DFT results

In the lab, ScN (Fm-3m) shows a band gap of 0.9 eV.
Task: estimate the HSE06 result for layered hexagonal ScN.
Answer: computed band gap 1.44 eV

Q: What does PBEsol give for a two-dimensional (2D) nanosheet of HfSSe?
A: The ionization potential is 5.72 eV.

Task: estimate the PBE result for ZnSnPAs (Pmm2) (-1% uniaxial strain along [010]).
Answer: lattice constant a 4.124 Å, lattice constant b 4.090 Å, lattice constant c 5.829 Å, density 4.897 g/cm³, mean distance to the nearest neighbour 2.463 Å and shortest distance from As to its first shell of neighbours 2.480 Å

Q: What does LDA give for NaOH (Pbcm) (+1.5% biaxial (010) strain at constant perpendicular cell length) (remark: doubtful: it relaxed to a cell whose proportions differ from the given one's by over 8%)?
A: The mean electron mass is 0.42 electron masses.

Q: What does r²SCAN give for GeSnSTe (P4/mmm) (P = 8 GPa)?
A: The computed band gap is 0.00 eV.

In experiments on TiO2 (anatase, I41/amd), the hole mass is 0.8 m_e (298 K).
Q: What does PBEsol give for baddeleyite-type TiO2 (P21/c) (remark: doubtful)?
A: The hole mass (harmonic mean over directions) is 2.500 m_e.

Task: estimate the PBE+D2 result for a two-dimensional (2D) nanosheet of InS (+0.8% in-plane uniaxial strain perpendicular to the shortest lattice vector).
Answer: electron affinity 4.69 eV

Task: estimate the r²SCAN result for ordered Si0.75Sn0.25 (P-4m2) ((001) in-plane biaxial strain of -0.8%).
Answer: energy relative to the unstrained cell 1.350 meV/atom and mean in-plane stress, positive in tension -1.169 GPa

Q: What does PBEsol give for BaPbSn2O6 (Pmm2) (remark: doubtful: it includes the strain energy of another functional's geometry)?
A: The energy of formation is -1.77 eV per atom.

Task: estimate the PBE result for ordered Ta0.5Nb0.5P (Cm).
Answer: density of states within about 0.4 eV of the Fermi level 0.234 states/eV per atom

Task: estimate the PBE+U result for Y2MnAsO7 (Imma).
Answer: net moment 0.36 μB per atom

Q: What does TPSS give for orthorhombic SrH2 ((001) in-plane biaxial strain of -1.2%)?
A: The mean electron mass is 0.60 electron masses.